Within DFT (PBEsol), ZnGeO3 (space group No. 62) is found to have a relative energy E_rel (reference: R3c structure) of 18.46 meV per atom.

LiTaO3 (space group P4/mbm) was studied in DFT (PBEsol), where its relative energy E_rel (reference: R3c structure) equals 91.38 meV per atom.

T1-phase NaNbO3 was studied in DFT (PBE), where its relative energy E_rel (reference: R3c structure) equals 11.19 meV per atom.

lithium niobium oxide (LiNbO3) (space group No. 12) was studied in DFT (PBEsol) (remark: doubtful: it includes the strain energy of another functional's geometry), where its relative energy E_rel (reference: R3c structure) equals 51.23 meV per atom.